Calculated properties

r²SCAN gives F diffusion along the Σ17 (530)[001] symmetric tilt grain boundary in bcc W (remark: this method missed its lab check) an interstitial F Em ∥ [001] of 0.56 eV and an interstitial F Em ∥ [3-50] of 1.62 eV.

PBEsol gives F diffusion along the Σ7 (321)[-111] symmetric tilt grain boundary in bcc Mo (remark: the same calculation in r2SCAN missed its lab check) an interstitial F Em ∥ [-111] of 0.46 eV and an interstitial F Em ∥ [1-45] of 2.61 eV.